- cluster of 6 Au atoms on bare CoSi₂(111) ending in Si-Co-Si, lowest-energy flat-lying configuration: r2SCAN+rVV10 minimum Au-Au interatomic distance in the cluster 2.78 Å, d_min to surface Si 2.51 Å, net Bader charge of the cluster -1.89 e, Σm_Hirshfeld over the cluster atoms (spin only) 0.0 μ_B, E_adh (vs. isolated cluster at its as-adsorbed geometry, positive if bound) 10.98 eV